CaNpO8Se2 (P-1) by r2SCAN -> electron effective mass m* 23.00 m_0
S3Sb4Se3 (Pmc2_1) by r2SCAN+rVV10 -> electron effective mass m* 0.41 m_0
AsFMg2O4 (Cc) by r2SCAN -> electron effective mass m* 0.47 m_0
C11H10MoNO4Pt (P-1) by r2SCAN+rVV10 -> electron effective mass m* 25.00 m_0
Ag2F8Zn (P2_1/c) by r2SCAN -> electron effective mass m* 1.50 m_0
Bi2Cs3Se6Tm (C2/m) by r2SCAN+rVV10 -> electron effective mass m* 0.48 m_0
AcKS4Ti (P2_1/m) by r2SCAN+rVV10 -> electron effective mass m* 2.10 m_0
Cd2FeI6 (C2/m) by r2SCAN+U+rVV10 -> electron effective mass m* 1.60 m_0
Ba2F8Zn (C2/m) by r2SCAN -> electron effective mass m* 20.00 m_0
BrPrS (P2_1/c) by r2SCAN+rVV10 -> electron effective mass m* 1.00 m_0
AuNa2NpO6 (C2/m) by r2SCAN -> electron effective mass m* 3.30 m_0
Ba3O8Ti3 (P-1) by r2SCAN+U -> electron effective mass m* 1.30 m_0
C9H13F6N2O2PRu (P1) by r2SCAN+rVV10 -> electron effective mass m* 33.00 m_0
ZnMnTi2O6 (R3) by r2SCAN+U -> electron effective mass m* 4.90 m_0
Cu2InO4Sc (P-3m1) by r2SCAN -> electron effective mass m* 0.55 m_0
CaIn2O4 (Fd-3m) by r2SCAN -> electron effective mass m* 0.32 m_0